Computed values

When 3C-SiC [F-43m] (-1% equibiaxial strain in (111)) is calculated with PBEsol, the effective mass of electrons is 0.29 mₑ. In the lab, unstrained SiC (3C, F-43m) shows an electron mass of 0.32 m_e (conductivity).

We ran MN12-SX on MgCd2Te3 [Cc] (+1% uniaxial strain along [010], other dimensions held) and found that its calculated direct gap E_g,dir is 2.027 eV.

We ran r2SCAN on LaTlTe2 [R-3m] and found that its formation energy per atom is -1.4 eV/atom.

When Cs2LaInI6 [P4/mmm] is calculated with PBEsol, the formation energy per atom is -1.4 eV/atom.

When COTe [R3m] (+2% uniaxial strain parallel to [11-20]) is calculated with HSE06+BSE, the E_b^exc of the direct-exciton ground state is 2.844 eV and the lowest bright exciton energy is 3.316 eV.

When ScBiO4 [Cmmm] (+1% equibiaxial strain in (010)) is calculated with MN12-SX, the calculated band-gap energy is 2.0 eV.

When RuW3Ni2Co2Al8 [Fmmm] is calculated with optB86b-vdW (remark: doubtful: it includes the strain energy of another functional's geometry), the formation energy per atom is -0.3 eV/atom.

We ran HSE06 on MgLa2HfO6 [R-3] and found that its calculated band-gap energy is 6.4 eV.